| compound | system | theory | remark | quadrupole coupling C_Q of ⁶⁷Zn [MHz] |
|---|---|---|---|---|
| InGaZnO4 (amorphous, quench rate = 3 K/ps) | Zn atom (bonded to 5 O at 1.91 to 2.27 Å), quenched sample no. 8, free of defects | HSE06 on r2SCAN geometries | such values missed their lab check; a learned potential made the glass | 17.3 |